Calculated properties

r2SCAN+rVV10 run on Ba3HBr5 (Amm2) finished: lowest optical vibration at Γ = 37 cm⁻¹, highest vibration at Γ, with the longitudinal shift = 731 cm⁻¹, mean frequency of the polar vibrations = 56 cm⁻¹
LDA run on Ba2CdGa (Fm-3m) finished: density = 5.92 g/cm³, states at Fermi level = 0.69 per eV per atom
r2SCAN+rVV10 run on α-PbO2 (Pbcn) finished: formation energy = -1.03 eV per atom; vs expt.: formation enthalpy -265.77 kJ/mol (α, orthorhombic, 298 K)
r²SCAN run on ZnAl2Se4 (I-4) finished: static dielectric constant = 8.3
r²SCAN run on LiMnN (R-3m) finished: density = 4.13 g/cm³, cohesive energy = 3.71 eV/atom
r²SCAN run on Au3TlBi2 (P-6m2) finished: density = 12.99 g/cm³, energy above competing phases = 145 meV/atom, cohesive energy = 2.70 eV/atom, states at Fermi level = 0.43 per eV per atom
HSE run on BeSbHBO4(OH) (P1) finished: theoretical band gap = 4.98 eV
DD-r2SCANH with spin-orbit coupling run on AgScMo2O8 (P-3m1) finished: theoretical band gap = 5.59 eV
r²SCAN run on Sc3Ir3GeP2 (P-62m) finished: phonon-limited resistivity at 300 K along the best direction = 15.10 μΩ cm, ratio of the highest to the lowest resistivity by direction = 8.05, phonon-limited resistivity at 77 K by Ziman's formula in r2SCAN = 5.70 μΩ cm, rise of the phonon-limited resistivity with temperature at 300 K in r2SCAN = 0.37 % per K, Drude lifetime of the electrons at 300 K in r2SCAN = 11.0 fs, plasma energy in r2SCAN = 3.50 eV
r²SCAN run on KIO3 (R3) finished: formation energy = -0.99 eV per atom; vs expt.: KIO3 (P1): formation enthalpy -119.5 kcal/mol (single crystal, 298 K)
HSE run on SmOBr (R-3m) (remark: 4f levels left out) finished: theoretical least direct gap = 5.42 eV
r2SCAN+rVV10 run on Li16Nd5S4Cl23 (F-43m) finished: volume = 22.2 Å³ per atom